Calculated properties

When Y2AtCl2 (space group #12) is calculated with r2SCAN+rVV10, the mean electron effective mass is 1.60 electron masses.